AM05 gives HfMn₈Ta₃ in P3m1, trigonal an average DOS within approximately ±0.4 eV of the Fermi level of 1.272 states/eV per atom.
HSEsol gives the (10-11) face of Al₆CuLa₂Si₄ in R-3m, rhombohedral (7.2 Å film) (remark: doubtful: it includes the strain energy of another functional's geometry) a surface energy γ of 1.26 J/m2.
r²SCAN gives a neutral Ti interstitial in Ti4As3 in I-43d (28-atom cell, As-rich) a formation energy of 4.93 eV.
r²SCAN predicts that neutral C in an interstitial position (Cᵢ) in GaIr₇ in Fm-3m, cubic (32-atom cell) has a largest host-atom relaxation distance of 0.240 Å.
GGA-PBEsol predicts that SSeTe₂Zn₄ in Cm, monoclinic has a B0 of 59 GPa.
r²SCAN gives a (110)-oriented slab of Pd₅Sn (about 9 Å thick ({111} on the underlying cubic axes), with Pt for the outermost Pd) an average DOS within approximately ±0.2 eV of the Fermi level of 0.804 states/eV per atom.
r²SCAN gives the (10-10) face of Al₆FeGa₂ in P-62m, hexagonal (18.2 Å film) an average DOS within approximately ±0.2 eV of the Fermi level of 0.272 states/eV per atom, a spin polarization P close to the Fermi level of 8.10 % and a maximum atom-resolved spin moment of 1.241 μ_B.
rev-vdW-DF2 predicts that a two-dimensional crystal of NbTe₄W in Cm, monoclinic (1 layer) has a WF of 5.17 eV.
optB88-vdW gives a Nb substitutional on Sn (NbSn) in rock-salt SeSn (12.5% Nb) (remark: doubtful: the moment doesn't fit the electron count, so bands are partly filled on this k-mesh) a net spin magnetization integrated over the cell of 2.857 μ_B and a maximum atom-resolved spin moment of 2.049 μ_B.
HSE06+D3 gives I₆Mg₂V in P-31m, trigonal a magnetic moment of 0.33 μ_B/atom.
r²SCAN predicts that neutral Ga on the C site (GaC) (site 2 of 2) in C₃Ga₂Ti₅ in R-3m, rhombohedral (40-atom cell) has an average DOS within approximately ±0.4 eV of the Fermi level of 0.370 states/eV per atom.
PET-MAD-S 1.6 (machine-learned potential) predicts that the (010) face of Ru₆V₅Zn in Cmmm, orthorhombic (6.3 Å film) has a surface energy γ of 2.79 J/m2.